| crystal | system | theory | remark | log10 of the uptake rate on Mo(110) over that on SiO2 (150 °C) | log10 of the uptake rate on Mo(110) over that on SiO2 (250 °C) | log10 of the uptake rate on Mo(110) over that on SiO2 (350 °C) |
|---|---|---|---|---|---|---|
| bare Mo(110) versus amorphous SiO2 with 4.1 OH per nm² | initial uptake of bis(tert-butylimido)bis(dimethylamido)molybdenum after the inhibitor butanal (100 Pa; a full layer wherever it stays), precursor at 10 Pa | transition-state theory on rev-vdW-DF2//r2SCAN+rVV10 (no better than guessing on published processes) | this method missed its lab check on sticking probabilities; first steps on ideal surfaces, not a film's selectivity; one patch of a glass that a learned potential made; the slab has a lower form; this approach missed its lab check on selectivity; uptake on Mo(110) may be too low; uptake on SiO2 may be too high | -67.2 | -56.5 | -49.3 |